Computed values

trigonal InGa₂Al₃Sb₆ (space group P3m1), -1% biaxial strain in the (11-20) plane
functional: HSE06
volume: 29.7 Å³/atom

orthorhombic Sr₂Ru₄Si₂AsP (space group Amm2), -3% uniaxial strain along [010]
functional: PBEsol
D(E) averaged from about 0.2 eV below to about 0.2 eV above E_F: 0.478 states/eV per atom
uniaxial stress (+ tensile, − compressive): -7.880 GPa

trigonal CdSn₂Se₃ (space group P3̄m1)
functional: PBEsol
D(E) averaged from about 0.2 eV below to about 0.2 eV above E_F: 0.034 states/eV per atom

ScPdCuGe2 (space group I-4m2), -1.2% biaxial strain in the (001) plane
functional: PBEsol
remark: without LO-TO splitting
top zone-centre optical mode: 308 1/cm

triclinic NBrCl (space group P1̄)
functional: rVV10
frequency of the lowest Γ-point optical mode (negative values denote imaginary frequencies): 39.96 1/cm

monoclinic SnBrI₃ (space group P2₁)
functional: HSE06+D3(BJ)
remark: doubtful
conduction-band effective mass: 0.93 m_e

SrInAlGe2 (space group P3m1)
functional: HSE06
elastic constant C33: 86.02 GPa
elastic constant C44: 25.69 GPa
polycrystalline Poisson's ratio ν (Hill average): 0.239
longitudinal sound velocity v_l (polycrystalline): 4.417 km/s
S-wave velocity of the polycrystalline material: 2.586 km/s
Debye temperature Θ_D from the average sound velocity: 291.5 K

monoclinic SiMoO₅ (space group C2/c)
functional: PBEsol
volume: 12.8 Å³/atom

hcp Pt (space group P63/mmc)
functional: HSE06
frequency of the lowest Γ-point optical mode (negative values denote imaginary frequencies): -36.88 1/cm

tetragonal Sr₂CaBN₃ (space group P4/mmm)
functional: r2SCAN
conduction-band effective mass: 0.32 m_e

cubic BeO₂ (space group Pa3̄)
functional: r2SCAN
volume: 6.5 Å³/atom

trigonal GaAlNP (space group P3m1), -1.5% uniaxial strain along [11-20]
functional: SOGGA11
volume: 15.0 Å³/atom

orthorhombic GaTaO₄ (space group Cmmm), +3% uniaxial strain along [010]
functional: optB88-vdW
volume: 11.4 Å³/atom

hexagonal CaAuAs (space group P6₃mc), on the lattice of CaAuSb
functional: PBEsol
frequency of the lowest Γ-point optical mode (negative values denote imaginary frequencies): 43.28 1/cm

tetragonal CdCu₄ (space group I4/m)
functional: r2SCAN
D(E) averaged from about 0.2 eV below to about 0.2 eV above E_F: 0.276 states/eV per atom

SrO (space group P63/mmc)
functional: PET-OMAD-S (machine-learned potential)
Voigt–Reuss–Hill shear modulus: 24.61 GPa
polycrystalline Young's modulus (Hill): 66.47 GPa
elastic constant C11: 97.11 GPa
elastic constant C12: 79.20 GPa
elastic constant C13: 39.16 GPa
elastic constant C33: 158.3 GPa
expt.: SrO (cubic, Fm-3m): Young's modulus 143 GPa (293 K, polycrystal average from single-crystal data); SrO (rock salt, Fm-3m): shear modulus 59.1 GPa (single crystal, 298 K, Hill average from single-crystal constants, ultrasonic pulse)

cubic FrBiN₂ (space group Fd3̄m), on the lattice of FrNbN2
functional: HSE06
calculated minimum direct band gap: 0.236 eV

rhombohedral CdZn₄S₃Te₂ (space group R3m), +1.5% biaxial strain in the (11-20) plane
functional: HISS
calculated bandgap energy: 1.48 eV

monoclinic ordered CdS₀.₅Te₀.₅ (space group Cm)
functional: LDA
remark: doubtful: it relaxed to a cell whose proportions differ from the given one's by over 8%
D(E) averaged from about 0.2 eV below to about 0.2 eV above E_F: 0.272 states/eV per atom
average band velocity magnitude at E_F: 5.362 10⁵ m/s

orthorhombic Ni₅Sn (space group Cmmm)
functional: r2SCAN
ΔE_f: -0.04 eV/atom

cubic SrThF₆ (space group Fm3̄m)
functional: PBEsol
frequency of the lowest Γ-point optical mode (negative values denote imaginary frequencies): 31.59 1/cm
⟨ε_∞⟩: 1.873
n_∞ (orientational average): 1.369
birefringence n_∥ − n_⊥ relative to the optic axis: 0.000

monoclinic AuPS₂ (space group Cm), +2.4% uniaxial strain along [001], other dimensions held
functional: HSE06+D3
remark: without LO-TO splitting
top zone-centre optical mode: 694 1/cm

trigonal Ti₃Si₅C₈ (space group P3m1)
functional: r2SCAN
ΔE_f: -0.26 eV/atom

tetragonal Mo₂RuAl (space group P4mm)
functional: PBEsol
volume: 14.5 Å³/atom

cubic Li₃TaS₄ (space group P4̄3m)
functional: SOGGA
hole eff. mass (directional harmonic avg.): 1.949 m_e
Voigt–Reuss–Hill shear modulus: 6.65 GPa
polycrystalline Young's modulus (Hill): 16.77 GPa
elastic constant C11: 32.38 GPa
elastic constant C12: 1.38 GPa

tetragonal Pt₈NiPd (space group P4/m), +0.8% biaxial strain in the (001) plane
functional: r2SCAN
volume: 14.9 Å³/atom

trigonal VMoSi₄C₆ (space group P3m1)
functional: PBEsol+DMFT
calculated bandgap energy: 0.00 eV

trigonal Mg₃Mn₃Se₄Te₂ (space group P3m1), +3% biaxial strain in the (0001) plane
functional: HSE06
remark: not the ground state
total magnetic moment per atom: 1.25 μB/atom

orthorhombic GaAlB₂P₄ (space group Amm2), -2% biaxial strain in the (001) plane
functional: PET-MAD-S 1.6 (machine-learned potential)
volume: 15.2 Å³/atom

tetragonal Ti₂MoPd (space group P4/mmm)
functional: LAK
volume: 16.4 Å³/atom

hexagonal TaRh₃ (space group P6₃/mmc), on the lattice of WRh3
functional: r2SCAN
mean nearest-neighbor separation: 2.678 Å
mean distance between the tantalum site and the 12 closest atoms: 2.714 Å

Ta2InC (space group R3m)
functional: LDA
D(E) averaged from about 0.2 eV below to about 0.2 eV above E_F: 0.377 states/eV per atom
average band velocity magnitude at E_F: 5.110 10⁵ m/s